Simulation summary

harmonic transition-state theory on r2SCAN+rVV10//rev-vdW-DF2 predicts that the elementary step SiHF2* + * → SiHF* + F* on Rh(111) (remark: the same calculation in rev-vdW-DF2 missed its lab check on barriers; the slab's lower magnetic state isn't used) has a log10 of the rate constant of the forward reaction in s⁻¹ at 200 °C of -0.2, a log10 of the rate constant of the forward reaction in s⁻¹ at 300 °C of 2.1, a log10 of the rate constant of the forward reaction in s⁻¹ at 400 °C of 3.7 and a log10 k_b (s⁻¹ per site, unit coverages) at 300 °C of 9.4.

harmonic transition-state theory on RPBE//rev-vdW-DF2 gives the elementary step SiH2F* + * → SiHF* + H* on Mo(111) a log10 of the rate constant of the forward reaction in s⁻¹ at 200 °C of 10.3, a log10 of the rate constant of the forward reaction in s⁻¹ at 300 °C of 10.9, a log10 of the rate constant of the forward reaction in s⁻¹ at 400 °C of 11.2 and a log10 k_b (s⁻¹ per site, unit coverages) at 300 °C of 8.8.

harmonic transition-state theory on RPBE//rev-vdW-DF2 gives the reaction Zn(C2H5)(acac)* → Zn(C2H5)* + acac* on Ru(0001) (acac: acetylacetonate) a log10 of the rate constant of the forward reaction in s⁻¹ at 200 °C of 13.0, a log10 of the rate constant of the forward reaction in s⁻¹ at 300 °C of 13.1, a log10 of the rate constant of the forward reaction in s⁻¹ at 400 °C of 13.1, a log10 k_b (s⁻¹ per site, unit coverages) at 300 °C of 8.3 and a common logarithm of the reaction probability per molecule striking the surface from the gas at 300 °C of -7.0.

harmonic transition-state theory on rev-vdW-DF2 predicts that the elementary step IrCl(CO)3* + H* → Ir(CO)3* + HCl* on Ir(111) (remark: this method missed its lab check on barriers) has a base-10 logarithm of the per-site forward rate constant in s⁻¹ at 200 °C and unit coverages of 2.2, a base-10 logarithm of the per-site forward rate constant in s⁻¹ at 300 °C and unit coverages of 4.2, a base-10 logarithm of the per-site forward rate constant in s⁻¹ at 400 °C and unit coverages of 5.6 and a log10 k_b (s⁻¹ per site, unit coverages) at 300 °C of 10.9.

harmonic transition-state theory on rev-vdW-DF2 predicts that the reaction MoO2Cl2* → MoO2Cl* + Cl* on Si-terminated tetragonal MoSi2(112) precovered with 7.3 O per nm² (1.24 nm² cell) (remark: this method missed its lab check on clean surfaces' barriers; the surface itself rearranges; an adsorbed state may be short-lived; it may split as it lands; the layer has a lower arrangement that the search missed; may include a further rebuilding of the surface; may be too fast, as any rise to the separated fragments isn't counted) has a log10 of the rate constant of the forward reaction in s⁻¹ at 200 °C of 11.0, a log10 of the rate constant of the forward reaction in s⁻¹ at 300 °C of 11.3 and a log10 of the rate constant of the forward reaction in s⁻¹ at 400 °C of 11.5.

harmonic transition-state theory on RPBE//rev-vdW-DF2 gives loss of one F atom from adsorbed SiF3CH3 to the surface, forming SiF2CH3* and F*, on Si-terminated TiSi2 (C54) (111) (remark: the reactant is unbound in this method, so this means little) a log10 of the rate constant of the forward reaction in s⁻¹ at 200 °C of -1.4, a log10 of the rate constant of the forward reaction in s⁻¹ at 300 °C of 0.9 and a log10 of the rate constant of the forward reaction in s⁻¹ at 400 °C of 2.5.

harmonic transition-state theory on r2SCAN+rVV10//rev-vdW-DF2 gives the cyclo[CH(SiCl2)CHCHCHCH](a) → Cp(a) + SiCl2(a) step on a CoSi2(110) slab with mixed Co–Si termination (remark: the same calculation in rev-vdW-DF2 missed its lab check on barriers; the saddle has no imaginary mode on a rigid slab) a log10 of the rate constant of the forward reaction in s⁻¹ at 200 °C of 3.6, a log10 of the rate constant of the forward reaction in s⁻¹ at 300 °C of 5.1, a log10 of the rate constant of the forward reaction in s⁻¹ at 400 °C of 6.2 and a log10 k_b (s⁻¹ per site, unit coverages) at 300 °C of 7.7.

harmonic transition-state theory on rev-vdW-DF2 gives the reaction CH3CH(CH3)OH* → CH3CH(CH3)O* + H* on W(110) (remark: this method missed its lab check on barriers) a log10 of the rate constant of the forward reaction in s⁻¹ at 200 °C of 11.2, a log10 of the rate constant of the forward reaction in s⁻¹ at 300 °C of 11.5, a log10 of the rate constant of the forward reaction in s⁻¹ at 400 °C of 11.6, a log10 k_b (s⁻¹ per site, unit coverages) at 300 °C of -2.2 and a common logarithm of the reaction probability per molecule striking the surface from the gas at 300 °C of 0.0.